{"formula": "diffusion of Ag along the Ir(111)–α-quartz SiO2(0001) coincidence boundary, SiO2 being O-terminated", "case": "13:4 supercell match, relative rotation 13.9°, with the strain (-0.4% and -0.4%) applied to SiO2", "xc": "RPBE", "remark": "the same calculation in r2SCAN missed its lab check; an idealized interface", "segregation energy from its most stable site in bulk Ir (negative if bound) [eV]": -1.72}
{"formula": "C_i at the asymmetric Σ27 GB of fcc Ir, (1 -4 1)/(-11 -4 5), θ = 35.4°", "case": "MLIP stability rank 2/148 (rank 1 most stable), solute coverage 1.06 atoms/nm²", "xc": "PBEsol", "remark": "not checked against measurements", "segregation energy from its most stable site in bulk Ir (negative if bound) [eV]": -2.36}
{"formula": "Cl diffusion along the coincidence interface of Ir(111) with bcc Ta(110)", "case": "surface cell ratio 6:5, misorientation 19.5°, Ta strain ε1 = 0.8%, ε2 = -1.3%", "xc": "RPBE", "remark": "the same calculation in r2SCAN missed its lab check; an idealized interface; metastable, as the host can rebuild around the defect", "segregation energy from its most stable site in bulk Ir (negative if bound) [eV]": -1.62}